First-principles data

compound & symmetry & method & calculated band gap [eV] \\
\hline
monoclinic Ba₂GeP₂ & P2₁/c, No. 14 & G0W0 with spin-orbit coupling & 1.07 \\
BiCd4O(BO3)3 & Cm & DFT-HSE06 & 3.55 \\